HSE06 on r2SCAN geometries predicts that an O atom (bonded to 1 In and 3 Zn at 1.90 to 2.15 Å) in low-density a-InGaZnO4 (ρ = 4.75 g/cm³) (no defects, quench #2) (remark: such values missed their lab check; a learned potential made the glass) has a ¹⁷O NMR quadrupolar coupling parameter C_Q of 1.49 MHz.
HSE06 on r2SCAN geometries predicts that an O atom (bonded to 4 In; 2.96 Å from the defect) at an O vacancy (charge 0; the missing O was bonded to 3 In; nearest metals In at 1.7 Å, In at 2.1 Å, In at 2.3 Å, In at 3.3 Å and In at 4.0 Å) in In2O3 in the amorphous phase (remark: such values missed their lab check; a learned potential made the glass; the structure isn't a minimum in HSE06; it may ionize in a larger cell) has a ¹⁷O NMR quadrupolar coupling parameter C_Q of 1.19 MHz.